compound	space group	experimental value	functional	result
Gd5AsSb4	I4/mmm	-	PBEsol	ρ 7.876 g cm⁻³; mean NN distance 3.004 Å; unit cell dimension a 4.319 Å; unit-cell edge length c 30.47 Å; mean Gd-site bond distance (CN = 6) 3.053 Å
Mg5S3Se2	No. 8	-	HSE06	ρ 2.589 g cm⁻³; mean NN distance 2.476 Å; unit cell dimension a 13.56 Å; lattice parameter b 4.085 Å; unit-cell edge length c 10.01 Å; lattice parameter β (conventional cell) 119.6 degrees
AuFe4Sc	No. 216	-	r²SCAN	ρ 9.150 g cm⁻³; mean NN distance 2.600 Å; unit cell dimension a 6.964 Å; mean Sc-site bond distance (CN = 16) 2.919 Å
Cu2HfSc2	No. 164	-	r²SCAN	ρ 6.829 g cm⁻³; mean NN distance 2.702 Å; unit cell dimension a 4.448 Å; unit-cell edge length c 5.611 Å; mean Cu-site bond distance (CN = 11) 2.830 Å
CdHgSe4Zn2	No. 8	-	HSE06	ρ 6.047 g cm⁻³; mean NN distance 2.522 Å; unit cell dimension a 15.48 Å; lattice parameter b 4.178 Å; unit-cell edge length c 7.277 Å; lattice parameter β (conventional cell) 117.6 degrees
ZrNb2Si2C5	R3m	-	r²SCAN	ρ 4.976 g cm⁻³; mean NN distance 1.979 Å; unit cell dimension a 3.296 Å; unit-cell edge length c 41.85 Å; mean Zr-site bond distance (CN = 4) 2.150 Å
Au2InAlSe4	I-4	-	r²SCAN	ρ 6.826 g cm⁻³; mean NN distance 2.489 Å; unit cell dimension a 5.979 Å; unit-cell edge length c 11.59 Å; mean Au-site bond distance (CN = 4) 2.617 Å
InGa3Al2Sb6	C222	-	r²SCAN	ρ 5.107 g cm⁻³; mean NN distance 2.675 Å; unit cell dimension a 6.226 Å; lattice parameter b 18.62 Å; unit-cell edge length c 6.216 Å; mean Sb-site bond distance (CN = 4) 2.693 Å
AsGeMg2P3Sn	No. 1	-	r²SCAN	ρ 3.506 g cm⁻³; mean NN distance 2.423 Å; unit cell dimension a 5.856 Å; lattice parameter b 5.893 Å; unit-cell edge length c 6.954 Å; P–neighbour distance averaged over the 4 closest atoms 2.490 Å
CuTl3P2Te2	P-4m2	-	r²SCAN	ρ 6.976 g cm⁻³; mean NN distance 2.610 Å; unit cell dimension a 4.372 Å; unit-cell edge length c 12.38 Å; mean Tl-site bond distance (CN = 4) 2.721 Å
Ba2Sr2CuPdO4Se2	I-4m2	-	r²SCAN	ρ 5.958 g cm⁻³; mean NN distance 2.433 Å; unit cell dimension a 5.690 Å; unit-cell edge length c 14.49 Å; Cu–neighbour distance averaged over the 4 closest atoms 1.950 Å; Pd–neighbour distance averaged over the 4 closest atoms 2.073 Å
HgMg2O6Zn3	No. 156	-	r²SCAN	ρ 5.957 g cm⁻³; mean NN distance 1.980 Å; unit cell dimension a 3.258 Å; unit-cell edge length c 16.41 Å; mean O-site bond distance (CN = 4) 2.022 Å
magnesium germanium nitride (MgGeN2)	No. 122	MgGeN2 (Pna21): density 4.41 g/cm³ (X-ray density, X-ray powder diffraction)	r²SCAN	ρ 4.426 g cm⁻³; mean NN distance 1.922 Å; unit cell dimension a 4.681 Å; unit-cell edge length c 8.559 Å; mean N-site bond distance (CN = 4) 1.976 Å
Al4As5B	No. 160	-	r²SCAN	ρ 3.875 g cm⁻³; mean NN distance 2.342 Å; unit cell dimension a 3.901 Å; unit-cell edge length c 48.13 Å; mean Al-site bond distance (CN = 4) 2.426 Å
tetragonal lanthanum dicarbide	No. 139	density 5.29 g/cm³ (tetragonal, 298 K), a = 3.94, c = 6.572 Å (body-centred tetragonal)	PBEsol	ρ 5.473 g cm⁻³; mean NN distance 1.735 Å; unit cell dimension a 3.891 Å; unit-cell edge length c 6.529 Å; mean La-site bond distance (CN = 10) 2.785 Å
NaLa2TaSO5	Pc	-	r²SCAN	ρ 5.935 g cm⁻³; mean NN distance 2.157 Å; unit cell dimension a 6.016 Å; lattice parameter b 6.040 Å; unit-cell edge length c 10.59 Å; lattice parameter β (conventional cell) 120.3 degrees
silver tetrathiophosphate (Ag3PS4)	No. 121	-	r²SCAN	ρ 4.617 g cm⁻³; mean NN distance 2.248 Å; unit cell dimension a 5.667 Å; unit-cell edge length c 10.81 Å; mean Ag-site bond distance (CN = 4) 2.557 Å
CuSb	No. 225	-	r²SCAN	ρ 7.889 g cm⁻³; mean NN distance 2.692 Å; unit cell dimension a 5.383 Å; mean Cu-site bond distance (CN = 6) 2.692 Å
MoPd2	No. 71	-	r²SCAN	ρ 11.55 g cm⁻³; mean NN distance 2.724 Å; unit cell dimension a 2.737 Å; lattice parameter b 3.954 Å; unit-cell edge length c 8.207 Å; mean Mo-site bond distance (CN = 12) 2.755 Å
CoCu8Ni3	No. 164	-	r²SCAN	ρ 9.232 g cm⁻³; mean NN distance 2.493 Å; unit cell dimension a 4.993 Å; unit-cell edge length c 6.195 Å; Ni–neighbour distance averaged over the 12 closest atoms 2.502 Å; Co–neighbour distance averaged over the 12 closest atoms 2.506 Å
GeLiRhTi	No. 216	-	r²SCAN	ρ 7.019 g cm⁻³; mean NN distance 2.606 Å; unit cell dimension a 6.018 Å; mean Ti-site bond distance (CN = 8) 2.606 Å
HgS	Pmmn	HgS (phase not stated): density 8.09 g/cm³	PBEsol	ρ 6.930 g cm⁻³; mean NN distance 2.516 Å; unit cell dimension a 4.182 Å; lattice parameter b 12.94 Å; unit-cell edge length c 6.183 Å; mean S-site bond distance (CN = 4) 2.560 Å
CuSnZr	No. 187	-	r²SCAN	ρ 8.045 g cm⁻³; mean NN distance 2.702 Å; unit cell dimension a 4.415 Å; unit-cell edge length c 6.689 Å; mean Sn-site bond distance (CN = 3) 2.582 Å
HfCuAl	Immm	-	r²SCAN	ρ 9.132 g cm⁻³; mean NN distance 2.584 Å; unit cell dimension a 4.214 Å; lattice parameter b 6.170 Å; unit-cell edge length c 7.527 Å; mean Al-site bond distance (CN = 11) 2.833 Å
Ti2Nb2SeS	Imma	-	r2SCAN+D3(BJ)	ρ 6.203 g cm⁻³; mean NN distance 2.565 Å; unit cell dimension a 4.697 Å; lattice parameter b 4.706 Å; unit-cell edge length c 19.02 Å; Se–neighbour distance averaged over the 5 closest atoms 2.612 Å
Cd2BeSeTe2	Imm2	-	r²SCAN	ρ 5.508 g cm⁻³; mean NN distance 2.588 Å; unit cell dimension a 4.244 Å; lattice parameter b 4.298 Å; unit-cell edge length c 18.77 Å; mean Be-site bond distance (CN = 4) 2.447 Å
AuCuTi	No. 107	-	PBEsol	ρ 11.59 g cm⁻³; mean NN distance 2.675 Å; unit cell dimension a 3.278 Å; unit-cell edge length c 8.222 Å; mean Cu-site bond distance (CN = 14) 2.862 Å
HfMo3Nb6Zr2	No. 65	-	PBEsol	ρ 9.333 g cm⁻³; mean NN distance 2.803 Å; unit-cell edge length c 6.884 Å; Hf–neighbour distance averaged over the 14 closest atoms 3.104 Å; Zr–neighbour distance averaged over the 14 closest atoms 3.111 Å
yttrium sesquiselenide (Y2Se3)	No. 70	density 5.13 g/cm³	HSE06	ρ 4.740 g cm⁻³; mean NN distance 2.846 Å; unit cell dimension a 8.239 Å; lattice parameter b 11.52 Å; unit-cell edge length c 24.48 Å; mean Se-site bond distance (CN = 4) 2.861 Å
aluminium niobate (AlNbO4)	No. 30	-	HSE06	ρ 5.078 g cm⁻³; mean NN distance 1.882 Å; unit cell dimension a 4.809 Å; lattice parameter b 4.585 Å; unit-cell edge length c 5.455 Å; mean Al-site bond distance (CN = 6) 1.930 Å
Rh6Cu3SnSi2	Immm	-	r²SCAN	ρ 10.34 g cm⁻³; mean NN distance 2.529 Å; unit cell dimension a 4.193 Å; lattice parameter b 6.003 Å; unit-cell edge length c 12.54 Å; Si–neighbour distance averaged over the 8 closest atoms 2.534 Å
BaI6Rb2Sr	No. 146	-	r²SCAN	ρ 3.626 g cm⁻³; mean NN distance 3.381 Å; unit cell dimension a 8.977 Å; unit-cell edge length c 22.78 Å; Rb–neighbour distance averaged over the 6 closest atoms 3.733 Å